Relaxed structures from a DFT study of the ligand transfer F* + SiCl4 → Cl* + SiFCl3, which hands Cl to a top Hf atom (originally bonded to 6 F; already with 1 Cl in place of as many F) on HfF4(100)

They can include metastable forms and reference structures, such as a clean host or a free molecule. Learned potentials proposed many of the starting structures, and made any amorphous part.

A slab (Cl5F127Hf32Si), relaxed in r2SCAN+rVV10 with the first 54 atoms held:
165
Lattice="12.5099 0 0 -3.1301 12.1119 0 0 0 30" pbc="T T F"
F 6.862 3.337 6
F -0.847 4.198 6.009
F -0.958 9.393 6
F 3.844 10.254 6.009
F 12.185 1.041 6.611
F 3.534 3.062 6.595
F 4.365 7.097 6.611
F 8.224 9.118 6.595
F 9.27 5.714 6.898
F 1.45 11.769 6.898
F 7.005 0.626 7.086
F -0.815 6.682 7.086
F 9.272 3.13 7.294
F 1.452 9.186 7.294
Hf 7.364 2.529 7.61
Hf 10.753 4.718 7.566
Hf -0.456 8.585 7.61
Hf 2.933 10.774 7.566
F 1.586 2.205 8.095
F 6.276 8.261 8.095
F 4.196 5.037 8.199
F 8.885 11.093 8.199
F 5.468 2.561 8.308
F 10.158 8.617 8.308
F 11.482 2.902 8.389
F 3.661 8.958 8.389
Hf -0.117 1.059 8.47
Hf 3.429 3.119 8.461
Hf 4.573 7.115 8.47
Hf 8.118 9.175 8.461
F 7.421 4.031 8.985
F -0.319 5.206 9.028
F -0.399 10.087 8.985
F 4.371 11.262 9.028
F 1.973 4.347 9.243
F 6.662 10.404 9.243
F 10.512 0.708 9.254
F 3.602 1.217 9.28
F 8.157 1.512 9.276
F 6.129 6.044 9.302
F 2.691 6.764 9.254
F 8.292 7.274 9.28
F 0.337 7.568 9.277
F -1.691 12.1 9.302
F 9.638 5.04 9.384
F 1.818 11.096 9.384
F 0.243 1.979 10.409
F 4.248 3.604 10.396
Hf 7.881 5.522 10.368
Hf 1.084 5.927 10.354
F 4.932 8.034 10.409
F 8.938 9.661 10.396
Hf 0.06 11.578 10.368
Hf 5.774 11.983 10.354
F 7.161 0.311 11.422
F 6.287 4.6 11.415
F 2.78 5.399 11.416
F -0.669 6.362 11.404
F -1.535 10.659 11.412
F 7.468 11.456 11.412
F 4.665 0.399 11.499
F 2.29 0.927 11.516
F 9.436 1.51 11.522
F 8.668 3.911 11.46
F 0.609 4.204 11.451
F 9.351 6.441 11.508
F 6.978 6.978 11.524
F 1.618 7.562 11.522
F 0.837 9.968 11.46
F 5.301 10.258 11.452
F 0.003 0.391 12.342
Hf 0.916 2.274 12.333
Hf 4.386 4.43 12.314
F 4.691 6.449 12.346
Hf 5.603 8.326 12.334
Hf 9.074 10.484 12.309
F 2.786 3.086 12.368
F 7.471 9.139 12.37
F 5.17 2.577 12.742
F 11.424 2.569 12.719
F 3.602 8.63 12.704
F 9.858 8.627 12.729
Hf 5.954 0.713 13.116
F 7.554 2.064 13.121
Hf 9.43 2.868 13.129
F 10.345 4.754 13.085
Hf 10.658 6.768 13.107
F -0.267 8.125 13.081
Hf 1.61 8.927 13.124
F 2.507 10.812 13.055
F 0.899 3.62 13.931
F 5.695 4.778 13.928
F -0.197 5.789 13.926
F 5.574 9.67 13.931
F -2.125 10.817 13.918
F 4.013 0.515 13.983
F 9.725 0.973 14.025
F 1.613 1.223 14.024
F 8.091 4.213 13.981
F 3.177 4.916 13.978
F 8.717 6.6 13.998
F 1.922 7.054 14.044
F 6.289 7.277 14.048
F 0.26 10.232 14.023
F 7.861 10.975 13.965
F 4.451 11.822 13.956
F 6.061 1.432 15.048
F -1.719 7.497 15.033
F 2.372 9.283 15.033
F 10.163 3.188 15.055
Hf 1.434 5.269 15.083
Hf 7.173 5.693 15.088
Hf 6.109 11.317 15.071
Hf -0.673 11.743 15.085
F 2.303 3.662 16.048
F 7.038 9.71 15.997
F 8.31 0.769 16.15
F 6.773 3.881 16.13
F -0.181 4.424 16.142
F -2.449 12.107 16.126
F 8.919 5.207 16.184
F 5.407 5.958 16.22
F 0.503 6.824 16.171
F -1.106 9.984 16.19
F 4.546 10.442 16.197
F 1.069 11.267 16.196
F 2.834 1.176 16.402
F 7.517 7.201 16.436
F 2.789 6.054 16.465
F 7.452 12.103 16.456
Hf 6.88 1.999 16.982
Hf 10.461 4.112 16.986
Hf -0.942 8.067 16.971
F 9.55 8.452 17.042
Hf 2.629 10.166 16.974
F 11.501 2.279 17.144
F 4.886 2.45 17.123
F 3.539 8.28 17.127
F 6.186 0.061 17.307
F 8.788 2.902 17.279
F 10.888 6.125 17.345
F 0.94 8.975 17.253
Hf 12.019 0.442 17.83
Hf 4.243 6.515 17.841
Hf 7.638 8.831 17.836
Hf 2.885 2.676 17.868
F 3.928 4.507 18.106
F 5.796 7.803 18.12
F 8.973 10.565 18.111
F 1.272 1.212 18.354
F 1.469 3.773 18.531
F 6.525 10.238 18.512
F -1 8.259 18.836
F 2.72 10.102 18.844
F 6.901 2.066 18.861
F 10.542 4.042 18.858
Cl 6.656 5.197 18.984
F 3.604 1.93 19.442
F 8.236 7.989 19.414
F 11.137 0.713 19.459
Cl 3.298 6.845 19.927
Si 6.69 4.856 21.051
Cl 8.434 3.942 21.405
Cl 5.113 3.705 21.487
Cl 6.574 6.642 21.953

A slab (Cl5F127Hf32Si), relaxed in r2SCAN+rVV10 with the first 54 atoms held:
165
Lattice="12.5099 0 0 -3.1301 12.1119 0 0 0 30" pbc="T T F"
F 6.862 3.337 6
F -0.847 4.198 6.009
F -0.958 9.393 6
F 3.844 10.254 6.009
F 12.185 1.041 6.611
F 3.534 3.062 6.595
F 4.365 7.097 6.611
F 8.224 9.118 6.595
F 9.27 5.714 6.898
F 1.45 11.769 6.898
F 7.005 0.626 7.086
F -0.815 6.682 7.086
F 9.272 3.13 7.294
F 1.452 9.186 7.294
Hf 7.364 2.529 7.61
Hf 10.753 4.718 7.566
Hf -0.456 8.585 7.61
Hf 2.933 10.774 7.566
F 1.586 2.205 8.095
F 6.276 8.261 8.095
F 4.196 5.037 8.199
F 8.885 11.093 8.199
F 5.468 2.561 8.308
F 10.158 8.617 8.308
F 11.482 2.902 8.389
F 3.661 8.958 8.389
Hf -0.117 1.059 8.47
Hf 3.429 3.119 8.461
Hf 4.573 7.115 8.47
Hf 8.118 9.175 8.461
F 7.421 4.031 8.985
F -0.319 5.206 9.028
F -0.399 10.087 8.985
F 4.371 11.262 9.028
F 1.973 4.347 9.243
F 6.662 10.404 9.243
F 10.512 0.708 9.254
F 3.602 1.217 9.28
F 8.157 1.512 9.276
F 6.129 6.044 9.302
F 2.691 6.764 9.254
F 8.292 7.274 9.28
F 0.337 7.568 9.277
F -1.691 12.1 9.302
F 9.638 5.04 9.384
F 1.818 11.096 9.384
F 0.243 1.979 10.409
F 4.248 3.604 10.396
Hf 7.881 5.522 10.368
Hf 1.084 5.927 10.354
F 4.932 8.034 10.409
F 8.938 9.661 10.396
Hf 0.06 11.578 10.368
Hf 5.774 11.983 10.354
F 7.152 0.312 11.404
F 6.286 4.601 11.413
F 2.781 5.401 11.414
F -0.667 6.366 11.408
F -1.535 10.655 11.41
F 7.468 11.456 11.416
F 4.663 0.393 11.501
F 2.288 0.922 11.52
F 9.436 1.509 11.522
F 8.661 3.915 11.465
F 0.611 4.205 11.455
F 9.351 6.449 11.505
F 6.978 6.979 11.52
F 1.617 7.567 11.52
F 0.841 9.972 11.468
F 5.3 10.26 11.455
F 0.001 0.391 12.346
Hf 0.915 2.271 12.333
Hf 4.386 4.428 12.311
F 4.692 6.447 12.348
Hf 5.605 8.327 12.334
Hf 9.076 10.484 12.31
F 2.783 3.083 12.364
F 7.473 9.141 12.366
F 5.168 2.573 12.737
F 11.424 2.577 12.707
F 3.605 8.631 12.709
F 9.855 8.629 12.736
Hf 5.964 0.711 13.106
F 7.554 2.069 13.098
Hf 9.431 2.87 13.129
F 10.331 4.757 13.074
Hf 10.651 6.769 13.11
F -0.268 8.125 13.097
Hf 1.613 8.924 13.13
F 2.515 10.811 13.076
F 0.898 3.608 13.939
F 5.698 4.766 13.926
F -0.211 5.778 13.921
F 5.591 9.662 13.941
F -2.115 10.818 13.917
F 4.49 11.832 13.911
F 4.016 0.523 13.985
F 9.745 0.987 14.03
F 1.604 1.218 14.033
F 8.086 4.188 14.022
F 3.176 4.909 13.969
F 8.707 6.583 13.997
F 1.918 7.041 14.023
F 6.295 7.274 14.038
F 0.273 10.237 14.026
F 7.871 10.967 13.975
F 6.084 1.424 15.032
F 10.188 3.211 15.043
F -1.739 7.492 15.039
F 2.372 9.261 15.048
Hf 1.428 5.268 15.069
Hf 7.154 5.691 15.093
Hf 6.12 11.322 15.071
Hf -0.662 11.744 15.084
F 8.309 0.777 16.137
F 2.327 3.689 16.061
F 0.492 6.832 16.147
F 7.024 9.738 16.06
F 6.747 3.919 16.183
F -0.167 4.44 16.156
F 8.903 5.221 16.206
F 5.377 6.007 16.178
F -1.066 9.978 16.188
F 4.523 10.493 16.154
F 1.094 11.284 16.2
F -2.439 12.053 16.16
F 2.809 1.172 16.407
F 2.781 6.093 16.416
F 7.498 7.226 16.431
F 10.578 0.024 16.456
Hf 6.881 2.012 16.969
F 4.867 2.418 17.033
Hf 10.464 4.117 16.978
Hf -0.939 8.069 16.976
Hf 2.645 10.176 16.983
F 11.534 2.286 17.088
F 3.711 8.347 17.118
F 9.556 8.506 17.064
F 8.8 2.895 17.249
F 0.977 8.959 17.249
F 6.206 0.078 17.362
F 10.882 6.133 17.352
Hf 12.02 0.466 17.824
Hf 4.177 6.514 17.832
Hf 2.933 2.681 17.868
Hf 7.611 8.742 17.882
F 4.11 4.508 18.106
F 8.765 10.586 18.173
F 1.271 1.267 18.355
F 5.919 7.337 18.372
F 6.265 9.927 18.536
F 1.596 3.854 18.552
F 6.824 2.259 18.825
F 10.57 4.006 18.841
F -0.975 8.273 18.836
F 2.729 10.091 18.85
F 11.1 0.845 19.405
F 3.681 1.938 19.423
F 8.331 7.949 19.423
Cl 2.883 6.798 19.719
Cl 8.167 0.106 20.613
Cl 4.878 9.012 21.421
Cl 7.786 10.558 21.518
Si 5.791 10.774 21.808
Cl 5.469 11.281 23.738

A slab (Cl2F126Hf32), relaxed in r2SCAN+rVV10 with the first 54 atoms held:
160
Lattice="12.5099 0 0 -3.1301 12.1119 0 0 0 30" pbc="T T F"
F 6.862 3.337 6
F -0.847 4.198 6.009
F -0.958 9.393 6
F 3.844 10.254 6.009
F 12.185 1.041 6.611
F 3.534 3.062 6.595
F 4.365 7.097 6.611
F 8.224 9.118 6.595
F 9.27 5.714 6.898
F 1.45 11.769 6.898
F 7.005 0.626 7.086
F -0.815 6.682 7.086
F 9.272 3.13 7.294
F 1.452 9.186 7.294
Hf 7.364 2.529 7.61
Hf 10.753 4.718 7.566
Hf -0.456 8.585 7.61
Hf 2.933 10.774 7.566
F 1.586 2.205 8.095
F 6.276 8.261 8.095
F 4.196 5.037 8.199
F 8.885 11.093 8.199
F 5.468 2.561 8.308
F 10.158 8.617 8.308
F 11.482 2.902 8.389
F 3.661 8.958 8.389
Hf -0.117 1.059 8.47
Hf 3.429 3.119 8.461
Hf 4.573 7.115 8.47
Hf 8.118 9.175 8.461
F 7.421 4.031 8.985
F -0.319 5.206 9.028
F -0.399 10.087 8.985
F 4.371 11.262 9.028
F 1.973 4.347 9.243
F 6.662 10.404 9.243
F 10.512 0.708 9.254
F 3.602 1.217 9.28
F 8.157 1.512 9.276
F 6.129 6.044 9.302
F 2.691 6.764 9.254
F 8.292 7.274 9.28
F 0.337 7.568 9.277
F -1.691 12.1 9.302
F 9.638 5.04 9.384
F 1.818 11.096 9.384
F 0.243 1.979 10.409
F 4.248 3.604 10.396
Hf 7.881 5.522 10.368
Hf 1.084 5.927 10.354
F 4.932 8.034 10.409
F 8.938 9.661 10.396
Hf 0.06 11.578 10.368
Hf 5.774 11.983 10.354
F 7.151 0.306 11.402
F 0.603 4.197 11.442
F 6.289 4.601 11.405
F 2.766 5.394 11.421
F -0.647 6.368 11.435
F -1.542 10.654 11.415
F 7.464 11.458 11.432
F 4.657 0.397 11.499
F 2.284 0.916 11.525
F 9.443 1.516 11.506
F 8.662 3.916 11.469
F 9.37 6.443 11.501
F 6.983 6.992 11.491
F 1.624 7.571 11.523
F 0.829 9.966 11.461
F 5.299 10.266 11.473
Hf 0.918 2.275 12.338
Hf 4.386 4.429 12.306
F 4.683 6.445 12.315
Hf 5.605 8.326 12.328
Hf 9.075 10.479 12.318
F 0.001 0.385 12.36
F 2.788 3.079 12.362
F 7.472 9.145 12.359
F 5.169 2.57 12.721
F 11.429 2.556 12.718
F 3.614 8.636 12.741
F 9.858 8.623 12.754
Hf 5.955 0.714 13.101
F 7.559 2.056 13.079
Hf 9.439 2.867 13.117
F 10.363 4.741 13.06
Hf 10.66 6.759 13.133
F -0.267 8.12 13.134
Hf 1.606 8.925 13.127
F 2.501 10.813 13.054
F 0.905 3.639 13.916
F 5.721 4.755 13.893
F 8.729 6.539 13.949
F 6.325 7.247 13.946
F -2.136 10.819 13.933
F 4.468 11.809 13.919
F 4.023 0.525 14.009
F 9.718 0.969 14.005
F 1.608 1.22 14.048
F 8.107 4.157 14.034
F 3.201 4.903 13.977
F -0.222 5.799 14
F 1.932 7.035 14.036
F 5.628 9.636 13.992
F 0.242 10.254 14.007
F 7.857 10.921 14.025
F 6.096 1.45 15.014
F 10.213 3.194 15.038
F 2.306 9.289 15.031
Hf 1.471 5.265 15.109
Hf 7.167 5.684 15.067
F -1.771 7.494 15.098
Hf 6.094 11.339 15.068
Hf -0.672 11.74 15.1
F 2.312 3.611 16.016
F 5.384 6.144 16.036
F 7.572 7.392 16.137
F 8.287 0.74 16.163
F 6.715 3.943 16.163
F -0.145 4.427 16.168
F 8.915 5.255 16.194
F 0.561 6.855 16.196
F -1.159 9.906 16.204
F 4.482 10.448 16.152
F 1.028 11.25 16.221
F -2.437 12.028 16.172
F 6.926 9.877 16.327
F 10.608 0.135 16.353
F 2.804 1.157 16.447
F 2.838 5.964 16.487
Hf 6.862 2.026 16.961
F 4.866 2.441 17.033
Hf 10.459 4.118 16.967
Hf -0.893 8.03 17.017
Hf 2.617 10.157 16.984
F 3.376 8.224 17.051
F 11.524 2.311 17.172
F 8.777 2.901 17.181
F 6.156 0.084 17.3
F 0.915 9.021 17.328
F -1.565 6.09 17.359
F 9.546 8.254 17.398
Hf 12.006 0.461 17.8
Hf 4.373 6.582 17.819
Hf 7.601 8.625 17.83
Hf 2.939 2.733 17.867
F 5.576 8.381 17.853
F 8.656 10.55 18.018
F 4.101 4.545 18.087
F 1.221 1.279 18.367
F 1.572 3.882 18.529
Cl 6.812 6.104 18.641
F 6.859 2.174 18.824
F 10.456 4.026 18.835
F 2.858 10.11 18.84
F -0.886 8.156 18.89
F 11.011 0.639 19.379
F 3.638 1.932 19.416
F 7.617 8.859 19.687
Cl 3.404 6.936 19.88

A slab (Cl5F127Hf32Si), relaxed in r2SCAN+rVV10 with the first 54 atoms held:
165
Lattice="12.5099 0 0 -3.1301 12.1119 0 0 0 30" pbc="T T F"
F 6.862 3.337 6
F -0.847 4.198 6.009
F -0.958 9.393 6
F 3.844 10.254 6.009
F 12.185 1.041 6.611
F 3.534 3.062 6.595
F 4.365 7.097 6.611
F 8.224 9.118 6.595
F 9.27 5.714 6.898
F 1.45 11.769 6.898
F 7.005 0.626 7.086
F -0.815 6.682 7.086
F 9.272 3.13 7.294
F 1.452 9.186 7.294
Hf 7.364 2.529 7.61
Hf 10.753 4.718 7.566
Hf -0.456 8.585 7.61
Hf 2.933 10.774 7.566
F 1.586 2.205 8.095
F 6.276 8.261 8.095
F 4.196 5.037 8.199
F 8.885 11.093 8.199
F 5.468 2.561 8.308
F 10.158 8.617 8.308
F 11.482 2.902 8.389
F 3.661 8.958 8.389
Hf -0.117 1.059 8.47
Hf 3.429 3.119 8.461
Hf 4.573 7.115 8.47
Hf 8.118 9.175 8.461
F 7.421 4.031 8.985
F -0.319 5.206 9.028
F -0.399 10.087 8.985
F 4.371 11.262 9.028
F 1.973 4.347 9.243
F 6.662 10.404 9.243
F 10.512 0.708 9.254
F 3.602 1.217 9.28
F 8.157 1.512 9.276
F 6.129 6.044 9.302
F 2.691 6.764 9.254
F 8.292 7.274 9.28
F 0.337 7.568 9.277
F -1.691 12.1 9.302
F 9.638 5.04 9.384
F 1.818 11.096 9.384
F 0.243 1.979 10.409
F 4.248 3.604 10.396
Hf 7.881 5.522 10.368
Hf 1.084 5.927 10.354
F 4.932 8.034 10.409
F 8.938 9.661 10.396
Hf 0.06 11.578 10.368
Hf 5.774 11.983 10.354
F 7.151 0.32 11.403
F 0.61 4.201 11.444
F 6.287 4.602 11.405
F 2.779 5.403 11.417
F -0.662 6.36 11.417
F -1.538 10.649 11.412
F 7.464 11.459 11.431
F 4.662 0.397 11.498
F 2.283 0.91 11.527
F 9.43 1.515 11.513
F 8.665 3.91 11.457
F 9.348 6.437 11.525
F 6.975 6.984 11.506
F 1.629 7.574 11.506
F 0.845 9.975 11.46
F 5.299 10.264 11.468
Hf 0.916 2.273 12.338
F 2.785 3.077 12.348
Hf 4.384 4.429 12.308
Hf 5.608 8.325 12.334
Hf 9.078 10.479 12.313
F -0.002 0.385 12.36
F 4.688 6.453 12.355
F 7.472 9.144 12.352
F 5.167 2.573 12.732
F 11.422 2.567 12.706
F 3.615 8.646 12.724
F 9.852 8.623 12.746
Hf 5.952 0.715 13.104
F 7.555 2.07 13.12
Hf 9.433 2.877 13.118
F 10.359 4.749 13.071
Hf 10.664 6.766 13.128
F -0.266 8.124 13.077
Hf 1.611 8.916 13.121
F 2.501 10.815 13.087
F 0.894 3.629 13.914
F 5.717 4.765 13.896
F -2.125 10.81 13.924
F 4.49 11.821 13.875
F 4.002 0.523 13.98
F 9.747 0.975 13.991
F 1.606 1.219 14.043
F 8.103 4.214 13.989
F 3.194 4.876 13.973
F -0.213 5.804 13.971
F 8.754 6.584 14.039
F 1.927 7.022 14.002
F 6.353 7.271 14.002
F 5.625 9.643 13.975
F 0.248 10.234 13.998
F 7.866 10.917 14.018
F 6.063 1.397 15.035
F 10.169 3.193 15.049
F 2.305 9.241 15.039
Hf 6.094 11.356 15.039
Hf 1.464 5.261 15.101
Hf 7.153 5.676 15.089
F -1.699 7.536 15.063
Hf -0.655 11.729 15.081
F 2.256 3.605 16.038
F 8.289 0.776 16.124
F 6.731 3.882 16.114
F -0.191 4.462 16.14
F 5.376 6.077 16.071
F 4.492 10.485 16.115
F -2.457 12.043 16.129
F 8.888 5.221 16.22
F 0.558 6.85 16.196
F -1.091 9.954 16.205
F 1.083 11.237 16.183
F 6.906 9.869 16.281
F 10.596 0.111 16.358
F 2.807 1.128 16.441
F 2.845 6.004 16.404
F 7.531 7.263 16.404
Hf 6.851 2.005 16.989
Hf 10.451 4.124 16.979
Hf -0.888 8.054 16.992
F 3.563 8.266 17.031
Hf 2.654 10.119 16.978
F 11.57 2.321 17.124
F 4.864 2.422 17.108
F 9.553 8.416 17.119
F 8.787 2.894 17.243
F 6.182 0.054 17.319
F 10.894 6.134 17.35
F 0.954 8.993 17.36
Hf 12.013 0.479 17.765
Hf 7.675 8.728 17.831
Hf 2.858 2.656 17.886
Hf 4.334 6.468 17.869
F 5.747 8.104 18.024
F 3.796 4.47 18.071
F 8.742 10.568 18.071
F 1.264 1.086 18.417
F 1.342 3.636 18.509
F 10.537 4.025 18.845
F 2.949 10.09 18.837
F 6.902 2.085 18.858
Cl 6.292 5.514 18.926
F -1.024 8.261 18.853
F 6.486 10.241 19.14
F 10.93 0.69 19.294
F 3.59 1.931 19.46
F 8.18 8.152 19.541
Cl 2.92 6.894 19.668
Si 6.157 10.487 20.736
Cl 4.981 12.092 20.773
Cl 5.25 8.826 21.362
Cl 7.921 10.745 21.646
